First-principles data

[ωB97M-V//ωB97X-D3(BJ)] intermediate of the gas-phase protolysis Ti(N(CH3)2)3Cp + HCl → Ti(N(CH3)2)2CpCl + HN(CH3)2, singlet, whose only reacting bonds are the old Ti-N and the new H-N, off the path (remark: not checked against measurements): 298 K enthalpy referenced to the isolated reactants = -83.5 kJ mol⁻¹
[ωB97M(2)//PBE0-D3(BJ)] gas-phase reaction MoCl5(PH3) → MoCl5 + PH3 (remark: this method missed its lab check): bond dissociation enthalpy, ΔH_298 = 66.5 kJ mol⁻¹
[HSE06 hybrid DFT] low quartz (silicon(IV) oxide), C on the O site, charge 0, spin 1, about C1 symmetry, nucleus: Si with 3 O at 1.61 to 1.62 Å and 1 C at 1.79 Å, 1.79 Å from the atom with the most spin, the lower in isotropic coupling's size of 2 such (remark: the isotropic part lacks core polarization): ²⁹Si Fermi contact term = 27.9 MHz, axial component b of the ²⁹Si hyperfine tensor (A∥ = a + 2b) = 1.74 MHz
[B2GP-PLYP-D3(BJ)//ωB97X-D3(BJ)] the gas-phase dissociation AsClBr2 → AsClBr + Br (remark: not checked against measurements): BDE at 0 K = 2.54 eV
[r2SCAN with semicore states] low-density a-InGaZnO4 (ρ = 5.53 g/cm³), In atom (bonded to 4 O at 2.02 to 2.07 Å), defect-free, melt-quenched sample 8 (remark: such values missed their lab check, which had only other elements; a learned potential made the glass): ¹¹⁵In C_Q = 169 MHz
[DFT-LDA] vacancy-compensated Y-doped Pca2₁ Hf0.5Zr0.5O2, Y on 6.25% of cation sites and vacancies on 1.56% of O sites, (001) thin film, in-plane biaxial strain +2%, one Hf15Zr15Y2O63 quasirandom supercell, homogeneous ferroelectric switching along the Pbcm path in which O²⁻ penetrates the cation planes (remark: the same calculation in r2SCAN+rVV10 missed its lab check; real films switch at far lower fields): forward-switching intrinsic Ec, from the steepest gradient of the energy–polarization path = 16.4 MV/cm, ideal coercive field from the steepest point of the switching energy profile, backward = 15.6 MV/cm
[harmonic transition-state theory on optB88-vdW//rev-vdW-DF2] formation of Al(N(CH3)3)* and H* from AlH(N(CH3)3)* on the (0001) face of ruthenium (remark: the same calculation in rev-vdW-DF2 missed its lab check on barriers): log10 kf(200 °C) in s⁻¹ = 12.8, log10 kf(300 °C) in s⁻¹ = 12.9, log10 kf(400 °C) in s⁻¹ = 13.0, base-10 logarithm of the per-site reverse rate constant in s⁻¹ at 300 °C and unit coverages = 12.6
[B3LYP-D4/C-PCM] intermediate in the aqueous cleavage of the Si-F bond of Si(SiH3)3-F (a cluster model of silicon after a halogen's etch) by OH⁻, 6 further explicit waters, etchant at 1 mol/L, associative path; at this point: adduct: r(Si–F_leaving) = 1.888 Å, interatomic distance between Si and O in the new bond = 1.818 Å, angle between the newly formed bond and the leaving-group bond = 178 degrees
[HSE06 hybrid DFT] an adatom of S on free-standing monolayer GaS (remark: the same atoms are lower as another defect; not checked against measurements): formation energy in the 0 charge state from α-S = 1.54 eV, neutral defect formation energy (Ga-rich) = 3.09 eV, neutral defect formation energy (S-rich) = 1.54 eV
[PBEsol ΔSCF on r2SCAN+rVV10 geometries] fluorinated monoclinic HfO2(-111), with 18.3 F per nm², C atom (bonded to 3 H and Si; one of 2 alike) of intact adsorbed SiMe2(NMe2)2, coverage 0.76 per nm² (remark: not checked against measurements; the surface is metastable, as it has a lower form; a bond of the surface opens): C 1s XPS chemical shift vs. C bonded to 3 H and one Si in gas-phase BDMADMS = 2.43 eV
[PBEsol (partly with r2SCAN force constants) + T-matrix] zinc-blende carborundum, Hf on the C site, charge q = 0, off-site relaxation of Hf, quasi-interstitial beside the vacant site (remark: not checked against measurements; from a small supercell, whose images affect the defect strongly): frequency of resonant phonon scattering = 2.9 THz
[binary-encounter-Bethe (BEB) theory on Hartree-Fock orbitals with an ωB97M-V threshold] gaseous SnCl, name: tin monochloride (remark: not checked against measurements): 50 eV total electron ionisation (EI) cross-section = 8.01 Å², 70 eV total electron ionisation (EI) cross-section = 7.85 Å², 100 eV total electron ionisation (EI) cross-section = 7.15 Å², 200 eV total electron ionisation (EI) cross-section = 5.18 Å², 500 eV total electron ionisation (EI) cross-section = 2.83 Å², 1000 eV total electron ionisation (EI) cross-section = 1.67 Å²
[detailed balance with unit sticking on rev-vdW-DF2] cyclo[CH2CH2CH2CH2CH2CH2CH2CH2] adsorbed on Si-terminated IrSi(011) (axes b < a < c) (remark: this method missed its lab check on binding energies): log10 of the rate constant for desorption in s⁻¹ at 200 °C = 10.0, log10 of the rate constant for desorption in s⁻¹ at 300 °C = 11.1, log10 of the rate constant for desorption in s⁻¹ at 400 °C = 11.8
[r2SCAN with spin–orbit coupling + Boltzmann transport with a constant mean free path] ZrCu (space group P21/m, no. 11), r2SCAN-optimized geometry with lattice parameters a < b < c (remark: the same calculation in r2SCAN missed its lab check; the lattice has imaginary phonons at 295 K in one or more functionals; the mean Hall coefficient's sign depends on the scattering that is assumed): directionally averaged low-field Hall coefficient R0 at T = 295 K = 0.162 ×10⁻¹⁰ m³/C
[HISS + one-dimensional multiphonon theory with HSE06 coupling] beta-Si3N4 (space group P63/m), Ge on N's site, on the N site with 3 Si neighbours at a mean 1.74 Å, net spin 1 μB at charge -2 and 0 μB at charge -3 (remark: it has rearranged away from the named sites; one charge is never the lowest (negative U); the repulsion is overstated; such values missed their lab check badly, and real capture can be far faster): direct MPE electron capture cross section at 300 K (initial charge -2) = 1.1e-20 cm²
[DD-r2SCAN] sinoite (disilicon dinitride oxide), oxygen divacancy (V_O–V_O), minimum-energy configuration at every charge state (remark: not checked against measurements): relaxation volume ΔV_rel of the -1 charge state, Fermi energy at the valence band edge = -14.2 Å^3, relaxation volume for q = -1, EF at the CBM = -24.3 Å^3
[r2SCAN+rVV10] Cl2 on an otherwise clean Ir(111) surface, coverage 0.98 per nm², reacted: split into 2 × Cl (on Ir), 1 Cl-Cl bond opened (remark: this method missed its lab check): reaction energy for chemisorption from the gas, with reaction at the surface (negative = exothermic) = -3.85 eV
[r2SCAN-D4/SMD//B3LYP-D4] the aqueous cleavage of the Si-Si bond of Si(OH)3-SiH3 (a cluster model of silicon) by OH⁻, 1 further explicit water, etchant at 1 mol/L, associative path (remark: this method missed its lab check; with so few waters the separated reactants lie too high, so the etchant seems too reactive): Gibbs free energy barrier at 25 °C (largest rise from the reactants or any preceding minimum) = 48.2 kJ mol⁻¹, common logarithm of the transition-state theory (TST) rate per bond per second in 1 molar etchant at 25 °C = 4.3
[RPBE ΔSCF on r2SCAN+rVV10 geometries] bare NiSi(010), in the setting Pnma, whose b is the shortest axis, surface Ni atom (bonded to 5 Si, and to Cl of the adsorbate; level with the adsorbate-free surface's top heavy atom) beside reacted SnCl4 (split into Cl2Sn (on Ni and Si) and 2 × Cl (on Si)), coverage 0.89 per nm² (remark: its lab check passed, but had no case like this; the thin slab distorts; the surface is metastable, as it has a lower form; its calibration, in a metal, may not carry over; other products may be lower): binding energy Eb of the nickel 2p3/2 level with respect to the Fermi energy after calibration to one experimental line = 852.52 eV
[RPBE] S substitution for Si at the (112)[1-10] symmetric tilt GB in C11b-type MoSi2, 1 solute atom per 0.82 nm² (remark: not checked against measurements): E_seg,min (from a substitutional site in bulk MoSi2, negative if bound) = -0.96 eV
[optB88-vdW//rev-vdW-DF2] the reaction CH3CH2CH3* → CH3CH2CH2* + H* on Al-terminated Al3Ti(110) (remark: the same calculation in rev-vdW-DF2 missed its lab check): transition-state energy relative to the adsorbed reactant = 1.69 eV, transition-state energy referenced to the vapour-phase reactant = 1.35 eV
[DD-PBE0] oxygen interstitial (O_i) in a-In-Ga-Zn-O with In:Ga:Zn = 3:1:2, peroxide when q = 0, with d(O–In) = 2.15, 2.17 Å for one O, d(O–Zn) = 2.00 Å and d(O–In) = 2.26 Å for the other (remark: a learned potential made the glass; not checked against measurements, and a related check on crystals missed; one site in one model): trap depth Ec − Et (0/2−) = 1.22 eV, trap level Et − Ev (0/2−) = 1.79 eV
[transition-state theory on HSE06-D3(BJ)//r2SCAN+rVV10 (no better than guessing on published processes)] amorphous MoO3 surface (4.1 OH nm⁻²) representing the native oxide on Mo relative to the amorphous SiO2 surface (4.1 OH nm⁻²), initial uptake of HfCl4 after the inhibitor butanethiol (100 Pa; a layer with a one-molecule gap in each cell wherever it stays), partial pressure of the precursor: 10 Pa (remark: r2SCAN+rVV10 missed its lab check on sticking probabilities; first steps on ideal surfaces, not a film's selectivity; one patch of a glass that a learned potential made; the slab has a lower form; this approach missed its lab check on selectivity): log10(rate on oxidised Mo / rate on SiO2) at 150 °C = 0.0, log10(rate on oxidised Mo / rate on SiO2) at 250 °C = -0.1, log10(rate on oxidised Mo / rate on SiO2) at 350 °C = -0.1
[rev-vdW-DF2] bare TiN(100), ordered monolayer of the phosphonic acid C6H7O3P (R-PO(OH)2 → RPO3H* + ½ H2, R = phenyl), 3.2 molecules per nm², 2 per cell (remark: not checked against measurements): per-molecule reaction energy ΔEr (from the uncoated surface and gaseous reactant, ΔEr < 0 favorable) = -3.25 eV, SAM formation energy per area vs the unfunctionalized surface and gas-phase precursor (favorable when negative) = -10.4 eV/nm², bare-substrate work function = 3.19 eV
[HSE06 hybrid DFT] hexagonal La2O3 (space group P-3m1), vacancy of La, charge 0, spin 1/2, about C1 symmetry, nucleus: La with 7 O at 2.27 to 2.93 Å, 4.74 Å from the atom with the most spin (remark: a lower, rearranged state exists; the state is in doubt; the isotropic part lacks core polarization): principal ¹³⁹La hyperfine coupling of smallest magnitude = 1.93 MHz, principal ¹³⁹La hyperfine coupling of second-largest magnitude = 2.05 MHz, largest-magnitude principal value of the ¹³⁹La hyperfine tensor = 3.48 MHz
[r2SCAN meta-GGA] a-InGaZnO (In:Ga:Zn = 5:1:6), O atom (bonded to 1 In and 2 Zn; 3.56 Å from the defect) at an O vacancy (charge 0; the missing O was bonded to 2 In and 1 Ga; nearest metals Ga at 1.5 Å, In at 1.8 Å, Zn at 3.2 Å, In at 3.3 Å and Zn at 3.4 Å) (remark: such values missed their lab check; a learned potential made the glass; includes a lasting rearrangement of the glass): ¹⁷O NMR quadrupolar coupling parameter C_Q = 4.03 MHz, asymmetry ηQ of the quadrupole coupling tensor = 0.20
[transition-state theory on optB88-vdW//r2SCAN+rVV10] bare Mo(110), diethylzinc adsorbed on a full inhibitor layer of (dimethylamino)trimethylsilane (bound by SiMe3(NMe2) → SiC5H14N* + ½ H2; 2.0 per nm²), less one molecule per cell,, 1.54 nm² cell (remark: not checked against measurements; with estimated vibrations): Arrhenius activation energy for molecular desorption (250 °C) = 1.81 eV, common logarithm of k_des in s⁻¹ for the molecularly adsorbed species leaving intact at 150 °C = -3.8, common logarithm of k_des in s⁻¹ for the molecularly adsorbed species leaving intact at 250 °C = 0.4, common logarithm of k_des in s⁻¹ for the molecularly adsorbed species leaving intact at 350 °C = 3.1
[DD-PBE0 on HSE06 geometries] tetragonal germanium oxide, Ge vacancy, charge 0, spin 1, about Cs symmetry, nucleus: O with 2 Ge at 1.73 to 1.77 Å, 2.49 Å from the atom with the most spin (remark: a lower, rearranged state exists; the state is in doubt; the ground state is unsure): ¹⁷O isotropic hyperfine coupling constant = 1.83 MHz, electron–nuclear dipolar coupling constant T for ¹⁷O (A∥ = A_iso + 2T) = -1.92 MHz, electric quadrupole interaction constant eQV_zz/h of O-17 = -8.51 MHz, spin density integrated over the atom's Voronoi cell = 0.021 electrons
[PBE0-D3(BJ)/SMD//B3LYP-D4 with no outer waters] aqueous conversion of [Y(NH2OH)(H2O)7]³⁺ (square antiprismatic, singlet, ligand bound by 1 O on N, protonated at amine N) to [Y(NH2OH)(H2O)8]³⁺ (tricapped trigonal prismatic, singlet, ligand bound by 1 O on N, protonated at amine N), balanced by liquid water; ligand, in any protonation state: hydroxylamine (remark: not checked against measurements): standard Gibbs free energy change at 25 °C = 16.1 kJ mol⁻¹
[HSE06 hybrid DFT] fluorine substituting for oxygen in amorphous indium gallium oxide with In:Ga = 2:1, averaged over sites (remark: a learned potential made the glass; not checked against measurements; the sites that gave a value needn't be typical): V_O filling energy per ½F2 (charge 0 vacant, +1 occupied, εF at the CBM, negative if energy is released) = -4.67 eV, V_O filling energy per ½F2 (charge +2 vacant, +1 occupied, εF at the CBM, negative if energy is released) = -3.96 eV
[r2SCAN-D4//ωB97X-D3(BJ)] electron ionization of gaseous Si(NH2)4 with neutral loss of Si(NH2)3 to leave NH2⁺ and 2 free electrons (remark: not checked against measurements): minimum energy thermochemically required for the reaction at 0 K = 15.62 eV
[LAK on r2SCAN geometries] a-InGaZnO (In:Ga:Zn = 1:3:6), Zn atom (bonded to 4 O; 3.58 Å from the defect) at interstitial H (charge -1; as H on metal; nearest metals Zn at 1.7 Å, In at 1.8 Å, In at 2.7 Å, Zn at 3.3 Å and In at 3.4 Å) (remark: such values missed their lab check; a learned potential made the glass; usually not the lowest form at this charge): nuclear quadrupole coupling constant C_Q of ⁶⁷Zn = -26.4 MHz